Computed values

HISS+SOC run on ordered In0.5Al0.5P0.5Sb0.5 (Pmc2_1) (remark: doubtful) finished: electron effective mass = 0.25 electron masses
OFR2 run on BeS2Zn (Pmn2_1) finished: electron effective mass = 0.40 electron masses